DFT results

With vdW-DF-C09, we obtain for orthorhombic SnPbS₂ (space group #38) a volume of 24.6 Å³/atom.